## H$_5$Li$_4$Rh (310) surface in I4/m
r²SCAN results
surface energy: 0.53 J/m2